| Crystal | Space group | Functional | Shear modulus μ [GPa] | Elastic modulus (E) [GPa] |
|---|---|---|---|---|
| Cu2CoO4 | Fd-3m, no. 227 | r2SCAN+U | 65 | 175 |
| Na2Ni3O5 | P-1 | r2SCAN+U | 71 | 177 |
| Ti3Zn3N | Fd-3m, no. 227 | r²SCAN | 101 | 247 |
| tantalum monosulfide | P-6m2, no. 187 | r²SCAN | 104 | 269 |
| Ba2NiGa | R3m, no. 160 | GGA-PBEsol | 4 | 11 |
| Hg3In4S | Cmmm | r2SCAN+rVV10 | 14 | 37 |
| Cd4ZnSe5 | I-4 | r²SCAN | 18 | 47 |
| Ti4MnBi2 | I4/mcm | r2SCAN+rVV10 | 56 | 139 |